First-principles data

With r2SCAN+rVV10, we obtain for the reaction Si-H* + AlMe3 → Si-AlMe2* + CH4 (ligand exchange on a hydrogen-ended surface) on H/Si0.5Ge0.5(100)-(2×1) with 1 H on every dimer atom (1.22 nm² simulation cell) (remark: one random arrangement of the alloy) a length of the new Al-Si bond in the product of 2.45 Å. Calculations on the reaction Al(CH3)3(g) → Al(CH3)2* + CH3* (dissociative adsorption) at two neighbouring top atoms (bare Si and bare Si) on otherwise H-covered 4H-SiC(0001) (0.98 nm² cell) with r2SCAN+rVV10 yield a length of the new Al-Si bond in the product of 2.53 Å and a length of the new C-Si bond in the product of 1.88 Å. With r2SCAN+rVV10, we obtain for the reaction AlCl3(g) → AlCl2* + Cl* (dissociative adsorption) at the two atoms of one dimer (bare Si and bare Si) on silicon (001)-2x1 passivated with chlorine except at the sites involved (computational cell spanning 2.36 nm^2) a length of the new Al-Si bond in the product of 2.46 Å and a length of the new Cl-Si bond in the product of 2.06 Å.